Simulation summary

| compound | space group | functional | result |
|---|---|---|---|
| Y6RhTe5 | C2/m, no. 12 | r²SCAN+rVV10 | plasma energy ħω_p 1.43 eV; Fermi velocity v_F (rms) 2.21 ×10⁵ m/s; resistivity–mean free path product (ρλ) 57.4 ×10⁻¹⁶ Ω m²; minimum unscreened plasma frequency 1.23 eV; max. plasma freq. 1.59 eV; product of bulk resistivity and mean free path (ρ_0λ) along the optimal axis 50.6 ×10⁻¹⁶ Ω m² |
| TaCo4Au | F-43m, no. 216 | r2SCAN | plasma energy ħω_p 2.97 eV; Fermi velocity v_F (rms) 2.15 ×10⁵ m/s; resistivity–mean free path product (ρλ) 13.1 ×10⁻¹⁶ Ω m²; charge-current spin polarization P_j -22 % |
| MoNi2Au | P4/mmm | r2SCAN | plasma energy ħω_p 5.92 eV; Fermi velocity v_F (rms) 5.47 ×10⁵ m/s; resistivity–mean free path product (ρλ) 8.31 ×10⁻¹⁶ Ω m²; minimum unscreened plasma frequency 5.32 eV; max. plasma freq. 6.20 eV; product of bulk resistivity and mean free path (ρ_0λ) along the optimal axis 7.60 ×10⁻¹⁶ Ω m² |
| Ti2Ni3Pd3 | Pmmm, no. 47 | r2SCAN | plasma energy ħω_p 2.28 eV; Fermi velocity v_F (rms) 3.21 ×10⁵ m/s; resistivity–mean free path product (ρλ) 36.5 ×10⁻¹⁶ Ω m²; minimum unscreened plasma frequency 2.17 eV; max. plasma freq. 2.42 eV; product of bulk resistivity and mean free path (ρ_0λ) along the optimal axis 35.7 ×10⁻¹⁶ Ω m² |